Computed values

[r²SCAN] ZnSi4C4 in P-3m1: shear modulus = 67 GPa, Young's modulus = 180 GPa
[r²SCAN] (100) manganese silicon nitride surface in Pna21: ionization potential = 4.25 eV
[r²SCAN] AlGaZnCu2Se5 in P1: density = 5.18 g/cm³, energy above competing phases = 14 meV/atom, cohesive energy = 3.52 eV/atom
[r2SCAN, of the electrons alone, at long wavelengths] CsBa2SiO4F in I4/mcm: birefringence = 0.020, refractive index = 1.775
[HSEsol] discandium trisulfide in Cmc21: volume = 20.8 Å³ per atom
[anisotropic Eliashberg theory in r2SCAN] TcMo4SiB2 in Fmm2: superconducting temperature by anisotropic Eliashberg theory in r2SCAN, with any correction for spin-orbit coupling = 12.9 K
[r²SCAN] (001) NaAlSi6OC4N14 surface in P21: surface energy = 0.91 J/m²
[r²SCAN] Ti3Pd2CuO in Fd-3m: formation energy = -1.09 eV per atom
[HSE] boron monosulfide in R-3: calculated least direct gap = 4.40 eV
[r2SCAN+U] ordered Na0.5Li0.5MoO2 in C2/m: lowest optical vibration at Γ in either order = 110 cm⁻¹, spin-phonon shift at Γ = 70 cm⁻¹
[r2SCAN+rVV10] vanadium rhenium sulfide (VReS4) in Pmma: formation energy = -0.92 eV per atom
[r²SCAN] scandium zinc carbide (Sc3ZnC) in Pm-3m, (210) slab: surface energy = 1.61 J/m²